Simulation summary

formula	space group	system	theory	remark	result
aminated monoclinic HfO₂(001) with 3.8 bridging NH₂ and 3.8 bridging OH per square nanometre	-	band of the antisymmetric deformation of CH3 bonded to Si (6 modes per cell) at the reacting site after the step N-H* + SiMe3(NMe2) → N-SiMe3* + HNMe2, 1.1 nm² cell	GGA-PBEsol	such values missed their lab check in r2SCAN+rVV10; the product may have lower forms	harmonic wavenumber (intensity-weighted mean) 1395 cm-1
hydroxylated α-Al2O3(0001), with 15.3 bridging OH per nm²	-	band of the Al-O stretch of OH bonded to two Al (mixed with the bend of OH bonded to two Al; one mode per cell) at the reacting site after the step O-H* + SiPh(OMe)3 → O-SiPh(OMe)2* + MeOH, 1.4 nm² cell	r²SCAN+rVV10	such values missed their lab check in r2SCAN+rVV10; the product may have lower forms; less sure, as it couples to atoms that were held	harmonic wavenumber 699 cm-1
4H-SiC	P63mc	P on Si's site next to a vacancy of Si, 4H polytype, charge -1, Cs symmetry, local vibrational mode: the 2nd highest of 2, mostly of atoms other than the defect's P, in a phonon gap	r²SCAN	its lab check passed, but had no case like this	harmonic wavenumber 718 cm-1
α-cristobalite SiO2(101) with 4.9 single silanols per nm²	-	band of the skeletal bend at C bonded to three C and Ru (mixed with the C-C stretch of CH3 bonded to C; the highest in wavenumber of 4 such; one mode per cell) at the reacting site after the step O-H* + Ru(EtCp)(dmpd) → O-Ru(dmpd)* + EtCpH (dmpd = 2,4-dimethylpentadienyl), 1.6 nm² cell	GGA-PBEsol	such values missed their lab check in r2SCAN+rVV10; the product may have lower forms	harmonic wavenumber 851 cm-1